Calculated properties

crystal	space group	system	theory	result
H6IrKSr	F-43m	-	LDA	formation energy -0.8 eV per atom
FeB-type titanium monosilicide	Pnma	-0.5% biaxial strain in the (001) plane	optB86b-vdW	density of states within about 0.2 eV of the Fermi level 0.309 states/eV per atom; energy relative to the unstrained cell 0.783 meV/atom; mean in-plane stress, positive in tension -1.639 GPa